Calculated properties

Q: What does r2SCAN+U fit to orders, Monte Carlo give for manganous ferrite (space group No. 74) (transition: Curie)?
A: The TC from Jij fitted to energies of spin configurations is 786 K.
In the lab, MnFe2O4 (Fd-3m) shows a Curie temperature of 575 K.

Q: What does r2SCAN fit to orders, Monte Carlo give for KTlCr2Se4 (space group P2/m)?
A: The TC from Jij fitted to energies of spin configurations is 137 K.

Task: estimate the r2SCAN+U fit to orders, Monte Carlo result for RbMnCl4 (space group R-3) (transition: Curie).
Answer: TC from Jij fitted to energies of spin configurations 258 K

Q: What does r2SCAN fit to orders, Monte Carlo give for MoNiRbF6 (space group No. 216) (transition: Curie)?
A: The TC from Jij fitted to energies of spin configurations is 87 K.

Task: estimate the r2SCAN+U fit to orders, Monte Carlo result for V5F12 (space group No. 3) (transition: Curie).
Answer: TC from Jij fitted to energies of spin configurations 138 K

Task: estimate the r2SCAN+U fit to orders, Monte Carlo result for MnCoAc2O6 (space group No. 12).
Answer: TC from Jij fitted to energies of spin configurations 350 K

Q: What does r2SCAN+U fit to orders, Monte Carlo give for CrOCl (space group Pmmn) (transition: Curie)?
A: The TC from Jij fitted to energies of spin configurations is 61 K.

Q: What does r2SCAN fit to orders, Monte Carlo give for magnesium thiochromite (space group No. 227) (transition: Curie)?
A: The TC from Jij fitted to energies of spin configurations is 100 K.

Task: estimate the r2SCAN+U fit to orders, Monte Carlo result for lanthanum manganese oxide (space group No. 14).
Answer: TC from Jij fitted to energies of spin configurations 583 K
Experiment gives LaMnO3 (rhombohedral, R-3c) a Curie temperature of 140 K.

Q: What does r2SCAN+U fit to orders, Monte Carlo give for paramontroseite VO2 (space group Pnma)?
A: The TC from Jij fitted to energies of spin configurations is 97 K.

Q: What does r2SCAN+U fit to orders, Monte Carlo give for Mn2VO6 (space group P42/mnm) (transition: Curie)?
A: The TC from Jij fitted to energies of spin configurations is 152 K.

Q: What does r2SCAN fit to orders, Monte Carlo give for Mn2S6O21 (space group No. 146) (transition: Curie)?
A: The TC from Jij fitted to energies of spin configurations is 28 K.

Task: estimate the r2SCAN+U fit to orders, Monte Carlo result for UMnBa2O6 (space group No. 225) (transition: Curie).
Answer: TC from Jij fitted to energies of spin configurations 46 K
Experimentally, it has a Curie temperature of 55 K.

Task: estimate the r2SCAN+U+rVV10 fit to orders, Monte Carlo result for CsCrCl3 (space group I4/mcm).
Answer: TC from Jij fitted to energies of spin configurations 187 K

Task: estimate the r2SCAN+U fit to orders, Monte Carlo result for K2CoPdF6 (space group P-1) (transition: Curie).
Answer: TC from Jij fitted to energies of spin configurations 365 K

Q: What does r2SCAN+U fit to orders, Monte Carlo give for RhMnO3 (space group No. 146) (transition: Curie)?
A: The TC from Jij fitted to energies of spin configurations is 425 K.

Q: What does r2SCAN+U fit to orders, Monte Carlo give for Mn5Ni4F18 (space group No. 150) (transition: Curie)?
A: The TC from Jij fitted to energies of spin configurations is 87 K.

Task: estimate the r2SCAN+U fit to orders, Monte Carlo result for KVS2O8 (space group No. 148).
Answer: TC from Jij fitted to energies of spin configurations 2 K

Q: What does r2SCAN+U fit to orders, Monte Carlo give for FeMnMgF6 (space group No. 12) (transition: Curie)?
A: The TC from Jij fitted to energies of spin configurations is 34 K.

Q: What does r2SCAN+U fit to orders, Monte Carlo give for manganic fluoride (space group No. 175) (transition: Curie)?
A: The TC from Jij fitted to energies of spin configurations is 171 K.

Task: estimate the r2SCAN+U fit to orders, Monte Carlo result for TcMnO3 (space group No. 148) (transition: Curie).
Answer: TC from Jij fitted to energies of spin configurations 470 K

Task: estimate the r2SCAN+U fit to orders, Monte Carlo result for MoVCr2O8 (space group No. 8).
Answer: TC from Jij fitted to energies of spin configurations 118 K

Q: What does r2SCAN+U fit to orders, Monte Carlo give for LiCr2O4 (space group Pmc21) (transition: Curie)?
A: The TC from Jij fitted to energies of spin configurations is 333 K.

Task: estimate the r2SCAN+U fit to orders, Monte Carlo result for manganic oxide (space group No. 9) (transition: Curie).
Answer: TC from Jij fitted to energies of spin configurations 176 K
In experiments on Mn2O3 (γ, tetragonal spinel-like, I41/amd), the Curie temperature is 39 K.